Computed values

According to GGA-PBEsol, La3InGe (Fmmm) has a density of states within about 0.4 eV of the Fermi energy of 0.871 states/eV per atom.

At the HSE level, a neutral missing Mo atom (v_Mo) in NbMoPt2Al4 (Pmm2) (32-atom host supercell) shows a density of states within about 0.4 eV of the Fermi energy of 0.391 states/eV per atom.

At the HSE level, a Pb-on-Al substitution (Pb_Al) (next to 7 Al, 3 Ir and 1 Ti) in TiIr2Al8 (Immm) (Pb doping level: 6.25%) (remark: doubtful: the average over energy may be far from the value at the Fermi level itself, and can even change the other way) shows a density of states within about 0.4 eV of the Fermi energy of 0.187 states/eV per atom.

According to r²SCAN+rVV10, TaNi6Cu5 (P2/m) has a density of states within about 0.4 eV of the Fermi energy of 0.602 states/eV per atom.

According to r²SCAN+rVV10, a C-on-N substitution (C_N) in Ti4InGeN2 (P-6m2) (substitution level 1/8) has a density of states within about 0.4 eV of the Fermi energy of 0.496 states/eV per atom.

At the LDA level, neutral interstitial Bi (Bi_i) in BaPd2Bi3 (R-3m) (24-atom host supercell) shows a density of states within about 0.4 eV of the Fermi energy of 0.347 states/eV per atom.

At the HSE level, a neutral missing Sc atom (v_Sc) in Sc4ZrN4 (I4/m) (36-atom host supercell) shows a density of states within about 0.4 eV of the Fermi energy of 0.228 states/eV per atom.

At the GGA-PBEsol level, a neutral Al vacancy (site 2 of 2) in Sc5Al3 (P4/mmm) (32-atom cell) shows a density of states within about 0.4 eV of the Fermi energy of 0.979 states/eV per atom.

According to LAK, a neutral H interstitial in ScTi2Pt9 (P4/mmm) (24-atom cell) has a density of states within about 0.4 eV of the Fermi energy of 0.303 states/eV per atom.

According to rev-vdW-DF2, a Ta-on-Sc substitution (Ta_Sc) in ScZr2In3 (Cmmm) (substitution level 1/6) has a density of states within about 0.4 eV of the Fermi energy of 0.769 states/eV per atom.

According to GGA-PBEsol, Pd2AsSe (P21/c) has a density of states within about 0.4 eV of the Fermi energy of 0.479 states/eV per atom, an isotropic shear modulus μ (Hill approximation) of 27.97 GPa, a VRH Young's modulus of 77.34 GPa, a ν (Hill average) of 0.382, a polycrystalline longitudinal elastic wave velocity v_l of 4.117 km s⁻¹ and an aggregate shear-wave velocity V_S of 1.797 km s⁻¹.

According to r²SCAN+D3(BJ), a neutral missing Ag atom (v_Ag) in Pd2AgCuIn (R3m) (35-atom host supercell) has a density of states within about 0.4 eV of the Fermi energy of 0.487 states/eV per atom.